r2SCAN meta-GGA predicts that a substitutional Sb impurity at the Te site (SbTe) in PbCd₃Se₃Te (Pmm2, No. 25) (1 out of 4) has a substitution energy of 1.81 eV. EAM (force field) predicts that Ni (Fm-3m) has a shear modulus (Hill average) of 85.31 GPa, a Young's modulus (Hill average) of 221.1 GPa, an elastic constant C11 of 244.2 GPa, an elastic constant C12 of 148.8 GPa, an elastic constant C44 of 125.9 GPa and a Poisson's ratio (Hill average) of 0.296. Experimentally, it has a shear modulus of 78 GPa (approximate value), a Young's modulus of 200 GPa (fcc, 298 K), a C11 of 244 GPa (fcc, single crystal), a C12 of 154.9 GPa (fcc, 298 K), a C44 of 124.2 GPa (single crystal, 298 K) and a Poisson's ratio of 0.31 (fcc). r2SCAN+rVV10 predicts that ZnVO₃ (P1̄, No. 2) has a net magnetic moment of 0.20 μB/atom. CHGNet 0.3.0 (machine-learned potential) predicts that the (010) surface of HfMnO4 (P2/c) (5.1 Å film) (remark: not the ground state) has a surface energy of 0.77 J/m2. HSE06 hybrid DFT predicts that a neutral Na vacancy (VNa) in NaNbS₆ (Cc, No. 9) (relative to the pure elements, supercell of 32 atoms) has a formation energy of 2.93 eV. r2SCAN meta-GGA predicts that a (1 0 0)-oriented LaOsGe₃ surface (I4mm, No. 107) (t_film = 13.2 Å) has a work function of 4.16 eV. DFT-LDA gives the (100) surface of AgSbSe3 (C2/m) (20.4 Å film) a work function of 5.51 eV. HISS predicts that a (101̄0) thin film of Ni₆Zn₂Ge (~12 Å thick, indexed on the ordered crystal's axes, outermost Ni replaced by Au) has a density of states within about 0.2 eV of the Fermi level of 0.385 states/eV per atom. WC predicts that AlGeO₃ (P3̄1m, No. 162) has a mean electron effective mass of 0.39 m_e. DFT-LDA gives a neutral As vacancy (VAs) (site 1 of 2) in Sn₄As₃S (Cmmm, No. 65) (supercell of 32 atoms) a density of states within about 0.4 eV of the Fermi level of 0.379 states/eV per atom. HISS gives Mg₃HfNi₄ (P4/mmm, No. 123) a density of states within about 0.2 eV of the Fermi level of 0.483 states/eV per atom. mBEEF predicts that Ca₂Pd₄Ga₃Sb (P4̄m2, No. 115) has a density of states within about 0.4 eV of the Fermi level of 0.430 states/eV per atom. r2SCAN meta-GGA predicts that a (0 0 1)-oriented MgIn₂ surface (C2/c, No. 15) (t_film = 13.7 Å) has a mean distance to the nearest neighbour of 3.170 Å, a distance between the film's outermost nuclei of 11.78 Å and a shortest distance between two atoms of 3.133 Å. HSE06 hybrid DFT predicts that Ca₆PtO₈ (Fm3̄m, No. 225) has a calculated widest gap near the Fermi level of 3.640 eV and a calculated gap between filled and empty levels of 3.640 eV. PBEsol+DMFT predicts that a neutral O self-interstitial (Oᵢ) in Sr₂MoAlO₆ (Fm3̄m, No. 225) (supercell of 40 atoms) has a largest lasting moment of a d shell in the paramagnet of 0.713 μB and a largest instantaneous moment of a d shell of 1.649 μB. MACE-MPA-0 (machine-learned potential) predicts that CoPd₂ (I4/mmm, No. 139) has a bulk modulus of 177 GPa. MS-PBEl predicts that ordered AlP₀.₅As₀.₅ (I4̄2d, No. 122) has a hole mass (harmonic mean over directions) of 0.325 m_e. HSE06 hybrid DFT predicts that a substitutional Y impurity at the La site (YLa) in LaNi₂In (P6₃/mmc, No. 194) (1 out of 8) has a density of states within about 0.4 eV of the Fermi level of 0.523 states/eV per atom. HSE06+D3(BJ) gives a free-standing 2D crystal of Sn₂PtS₅Se (Cm, No. 8) (N = 2 layers) (remark: doubtful) an electron affinity of 4.49 eV. DFT (PBEsol) predicts that a (1 0 1)-oriented RhCo₂Ni₂Al₅ surface (P4/mmm, No. 123) (t_film = 5.6 Å) has a density of states within about 0.2 eV of the Fermi level of 0.665 states/eV per atom, a spin polarisation near the Fermi level of -21.27 % and a largest spin moment on one atom of 1.241 μB. DFT (PBEsol) gives a (1 1 0)-oriented β-PbO₂ surface (t_film = 14.1 Å) a work function of 7.46 eV. r2SCAN+rVV10 predicts that the neutral H interstitial (Hᵢ) in RbBe₂F₅ (C2, No. 5) (supercell of 32 atoms) has a net spin moment of the cell of 1 μB and a largest spin moment on one atom of 0.773 μB. r2SCAN meta-GGA gives S substituting for Se (site 4 of 6) in MgCd3Zn2Se6 (Cm) (1 in 18) a lattice constant a of 15.57 Å, a lattice constant b of 4.183 Å, a lattice constant c of 10.01 Å, a mean distance from the doped site to its 4 nearest neighbours of 2.509 Å and a change in volume per atom of -0.722 %. MACE-MPA-0 (machine-learned potential) gives the neutral O interstitial (Oᵢ) in YIn₇ (Fm3̄m, No. 225) (32-site supercell, μ_Y at the Y-rich limit) a formation energy of -2.93 eV. rVV10 predicts that a neutral Hf vacancy (VHf) in HfSnS₄ (C2/m, No. 12) (relative to the pure elements, supercell of 36 atoms) has a formation energy of 6.68 eV. DFT (PBEsol) gives In4Bi3SbO8 (R-3m) a highest zone-centre vibration of the computed cell of 515.3 cm⁻¹ and an energy of mixing from InBiO2 and InSbO2 in the R-3m structure of -1.872 meV/atom. HSE06 hybrid DFT predicts that a substitutional Re impurity at the Zr site (ReZr) in tetragonal ZrO₂ (1 out of 16) has a lattice constant a of 3.582 Å, a lattice constant c of 5.160 Å, a mean distance from the doped site to its 4 nearest neighbours of 1.990 Å and a change in volume per atom of -1.155 %. r2SCAN meta-GGA predicts that a substitutional P impurity at the Zn site (PZn) in chalcopyrite-type ZnSnSb₂ (1 out of 8) has a mean distance from the doped site to its 4 nearest neighbours of 2.621 Å. r2SCAN+SOC gives a substitutional As impurity at the P site (AsP) in YNiP₂ (I4̄m2, No. 119) (1 out of 18) (remark: doubtful: it includes the strain energy of another functional's geometry) a substitution energy of 0.41 eV. DFT (PBEsol) predicts that a (1 0 0)-oriented NdRuAsO surface (P4/nmm, No. 129) (t_film = 4.0 Å) has a density of states within about 0.2 eV of the Fermi level of 1.514 states/eV per atom, a spin polarisation near the Fermi level of 76.58 % and a largest spin moment on one atom of 2.868 μB. HSE06 hybrid DFT gives the (11-20) surface of Zr2Nb2C3 (R-3m) (4.8 Å film) a density of states within about 0.2 eV of the Fermi level of 0.577 states/eV per atom. DFT (PBEsol) predicts that the (010) surface of ScSbTe (Pnma) (8.1 Å film) has a density of states within about 0.2 eV of the Fermi level of 0.338 states/eV per atom.